1. an O vacancy with added 2 H near the interface of HfSiO4 on Si(001), 0.4 Å into the amorphous HfSiO4 from interface 1, the upper (001) face of Si against HfSiO4: HISS (remark: one site in one model; one charge is only metastable; the passivant doesn't stay bonded at the defect; the same calculation in HSE06 missed its lab check) (+1/0) charge transition level above the Si VBM -0.15 eV
2. interstitial H near the interface of SiO2 on Si(111), 5.2 Å into the amorphous SiO2 from interface 1, bonded to 1 H at charge +1, bonded to 1 H at charge -1: TASK (remark: one site in one model; its rebonding leaves an atom further out short of a bond; the defect moves or rebonds away from this site; the same calculation in HSE06 missed its lab check) (0/-1) charge transition level above the Si VBM 0.81 eV